Calculated properties

With SG4, we obtain for Ni3InSn2 [P6/mmm] (+3% biaxial strain in the (0001) plane, other dimensions held) a density of states within about 0.2 eV of the Fermi level of 0.385 states/eV per atom, an energy relative to the unstrained cell of 25.49 meV/atom and a mean in-plane stress, positive in tension of 7.564 GPa.

With r2SCAN, we obtain for SrAgSb [P-6m2, No. 187] a density of states within about 0.2 eV of the Fermi level of 0.151 states/eV per atom and a mean Fermi velocity of 3.576 10⁵ m/s.

Calculations on Mn2PtGe [P4/mmm, No. 123] with r²SCAN+SOC yield a density of states within about 0.2 eV of the Fermi level of 0.509 states/eV per atom, a largest spin moment on one atom of 3.880 μB and a largest orbital moment on one atom, in size of 0.013 μB.

With HSE06, we obtain for YGe3 [Cmcm, No. 63] (+2% uniaxial strain along [010], other dimensions held) a density of states within about 0.2 eV of the Fermi level of 0.250 states/eV per atom, an energy relative to the unstrained cell of 3.580 meV/atom and a uniaxial stress, positive in tension of 2.804 GPa.

With LDA, we obtain for LaRh2SiAs [I4mm, No. 107] a density of states within about 0.2 eV of the Fermi level of 0.589 states/eV per atom.

With PBEsol, we obtain for YPd2Al3 [P6/mmm, No. 191] (+3% biaxial strain in the (10-10) plane, other dimensions held) a density of states within about 0.2 eV of the Fermi level of 0.428 states/eV per atom, an energy relative to the unstrained cell of 27.54 meV/atom and a mean in-plane stress, positive in tension of 7.938 GPa.

With HSE06, we obtain for Sc3As2S [P-3m1, No. 164] a density of states within about 0.2 eV of the Fermi level of 0.245 states/eV per atom.

With PBEsol, we obtain for InAl3N3As [Pm, No. 6] (at 8 GPa) a density of states within about 0.2 eV of the Fermi level of 0.070 states/eV per atom.

Calculations on La2MnFeO6 [R-3, No. 148] with PBEsol yield a density of states within about 0.2 eV of the Fermi level of 0.292 states/eV per atom, a spin polarisation near the Fermi level of -99.78 % and a largest spin moment on one atom of 3.330 μB.

With r2SCAN, we obtain for Zr2SbS [R3m, No. 160] (on the lattice of Ti2SbS) a density of states within about 0.2 eV of the Fermi level of 0.455 states/eV per atom, a mean Fermi velocity of 6.157 10⁵ m/s, a Drude plasma energy (mean over directions) of 5.371 eV, a Drude plasma energy (in the basal plane) of 5.319 eV, a Drude plasma energy (along c) of 5.473 eV and a resistivity times mean free path, ρλ (mean over directions) of 11.52 10⁻¹⁶ Ω m².

With PBEsol, we obtain for ZrNi2Si2 [I4/mmm, No. 139] (+1.5% uniaxial strain along [001], other dimensions held) a density of states within about 0.2 eV of the Fermi level of 0.627 states/eV per atom, a Drude plasma energy (mean over directions) of 5.093 eV, a Drude plasma energy (in the basal plane) of 4.449 eV, a Drude plasma energy (along c) of 6.183 eV, a resistivity times mean free path, ρλ (mean over directions) of 9.839 10⁻¹⁶ Ω m² and a resistivity times mean free path, ρλ (in the basal plane) of 11.83 10⁻¹⁶ Ω m².

Calculations on ZrAuZn2 [P4/mmm, No. 123] with LAK yield a density of states within about 0.2 eV of the Fermi level of 0.754 states/eV per atom and a mean Fermi velocity of 4.845 10⁵ m/s.